First-principles data

Task: estimate the the study of doping limits (r2SCAN, against HSE06's band edges) result for Li2ZrTeO6 [R3, No. 146].
Answer: n-type doping limit below the conduction-band bottom 1.44 eV and p-type doping limit above the valence-band top 2.19 eV

Task: estimate the the study of doping limits (r2SCAN, against HSE06's band edges) result for Mg2InTaO6 [R3].
Answer: n-type doping limit below the conduction-band bottom 1.78 eV, p-type doping limit above the valence-band top 2.07 eV and lower doping limit 1.78 eV

Task: estimate the the study of doping limits (r2SCAN+rVV10, against HSE06's band edges) result for Cu2HgGeTeSe3 [Cm, No. 8].
Answer: n-type doping limit below the conduction-band bottom -0.05 eV and p-type doping limit above the valence-band top -0.06 eV

Task: estimate the the study of doping limits (r2SCAN+rVV10, against HSE06's band edges) result for MgSb4Te7 [P-3m1].
Answer: n-type doping limit below the conduction-band bottom 0.491 eV and p-type doping limit above the valence-band top 0.09 eV

Task: estimate the the study of doping limits (r2SCAN, against HSE06's band edges) result for Cu3PSe4 [Pmn21].
Answer: n-type doping limit below the conduction-band bottom 0.59 eV and p-type doping limit above the valence-band top -1.06 eV

Task: estimate the the study of doping limits (r2SCAN, against HSE06's band edges) result for ordered Sn0.5Si0.5Se [Pmc21, No. 26].
Answer: n-type doping limit below the conduction-band bottom 0.70 eV and p-type doping limit above the valence-band top -0.15 eV

Q: What does the study of doping limits (r2SCAN+rVV10, against HSE06's band edges) give for AgGaTe2 (silver gallium telluride) [I-42d, No. 122]?
A: The n-type doping limit below the conduction-band bottom is 0.525 eV and the p-type doping limit above the valence-band top is -0.29 eV.

Task: estimate the the study of doping limits (r2SCAN+rVV10, against HSE06's band edges) result for HfSe2S [P21/m, No. 11].
Answer: n-type doping limit below the conduction-band bottom -0.92 eV and p-type doping limit above the valence-band top -0.47 eV

Q: What does the study of doping limits (r2SCAN, against HSE06's band edges) give for BaGa2SiS6 [P1, No. 1]?
A: The n-type doping limit below the conduction-band bottom is 1.122 eV and the p-type doping limit above the valence-band top is 1.18 eV.

Q: What does the study of doping limits (r2SCAN, against HSE06's band edges) give for Al2CTe [I-42d]?
A: The n-type doping limit below the conduction-band bottom is -1.60 eV, the p-type doping limit above the valence-band top is 0.59 eV and the higher doping limit is 0.59 eV.

Task: estimate the the study of doping limits (r2SCAN+rVV10, against HSE06's band edges) result for the copper mercury gallium selenide CuHg2GaSe4 [I-42m, No. 121].
Answer: n-type doping limit below the conduction-band bottom -0.26 eV, p-type doping limit above the valence-band top 0.20 eV and lower doping limit -0.26 eV

Task: estimate the the study of doping limits (r2SCAN+rVV10, against HSE06's band edges) result for ordered Sn0.5Ge0.5Se [Pmc21, No. 26].
Answer: n-type doping limit below the conduction-band bottom 0.35 eV and p-type doping limit above the valence-band top -0.17 eV

Q: What does the study of doping limits (r2SCAN+rVV10, against HSE06's band edges) give for Bi2GeTe4 [R-3m, No. 166]?
A: The n-type doping limit below the conduction-band bottom is 0.59 eV and the p-type doping limit above the valence-band top is 0.39 eV.

Q: What does the study of doping limits (r2SCAN, against HSE06's band edges) give for ordered Sn0.5Ge0.5O2 [Cmmm, No. 65]?
A: The n-type doping limit below the conduction-band bottom is -1.84 eV and the p-type doping limit above the valence-band top is 0.90 eV.

Task: estimate the the study of doping limits (r2SCAN, against HSE06's band edges) result for CuIn2S3I [Cm].
Answer: n-type doping limit below the conduction-band bottom 0.085 eV and p-type doping limit above the valence-band top 0.13 eV

Q: What does the study of doping limits (r2SCAN, against HSE06's band edges) give for the silver mercury tin telluride Ag2HgSnTe4 [I-42m, No. 121]?
A: The n-type doping limit below the conduction-band bottom is -0.26 eV and the p-type doping limit above the valence-band top is -0.02 eV.

Q: What does the study of doping limits (r2SCAN+rVV10, against HSE06's band edges) give for InSb3Se6 [P21/m, No. 11]?
A: The n-type doping limit below the conduction-band bottom is 0.24 eV, the p-type doping limit above the valence-band top is -0.55 eV and the higher doping limit is 0.24 eV.

Q: What does the study of doping limits (r2SCAN+rVV10, against HSE06's band edges) give for the bismuth cadmium selenide Bi4CdSe7 [P-3m1, No. 164]?
A: The n-type doping limit below the conduction-band bottom is -0.09 eV.

Task: estimate the the study of doping limits (r2SCAN+rVV10, against HSE06's band edges) result for the silver indium telluride AgIn5Te8 [P-42m, No. 111].
Answer: n-type doping limit below the conduction-band bottom 0.179 eV and p-type doping limit above the valence-band top 0.35 eV

Task: estimate the the study of doping limits (r2SCAN+rVV10, against HSE06's band edges) result for the erbium mercury sulfide Er2HgS4 [Fd-3m, No. 227].
Answer: n-type doping limit below the conduction-band bottom -0.81 eV and p-type doping limit above the valence-band top 0.48 eV

Q: What does the study of doping limits (r2SCAN+rVV10, against HSE06's band edges) give for the strontium platinum antimonide Sr3PtSb2 [Pnma, No. 62]?
A: The n-type doping limit below the conduction-band bottom is -0.70 eV, the p-type doping limit above the valence-band top is -0.82 eV and the lower doping limit is -0.82 eV.

Q: What does the study of doping limits (r2SCAN+rVV10, against HSE06's band edges) give for HfSe2IBr [C2, No. 5]?
A: The n-type doping limit below the conduction-band bottom is 0.33 eV.

Task: estimate the the study of doping limits (r2SCAN+rVV10, against HSE06's band edges) result for ordered MgTe0.75Se0.25 [P-4m2, No. 115].
Answer: n-type doping limit below the conduction-band bottom -0.35 eV, p-type doping limit above the valence-band top 0.33 eV and lower doping limit -0.35 eV

Task: estimate the the study of doping limits (r2SCAN, against HSE06's band edges) result for LiGe2N3 [Cmc21, No. 36].
Answer: n-type doping limit below the conduction-band bottom 0.49 eV, p-type doping limit above the valence-band top 1.55 eV and lower doping limit 0.49 eV